First-principles data

1. HCOOH adsorbed on Mo(110): rev-vdW-DF2 (remark: this method missed its lab check on binding energies) free energy of adsorption with harmonic vibrational contributions at 200 °C and 10 Pa -0.37 eV, free energy of adsorption with harmonic vibrational contributions at 300 °C and 10 Pa -0.10 eV, free energy of adsorption with harmonic vibrational contributions at 400 °C and 10 Pa 0.17 eV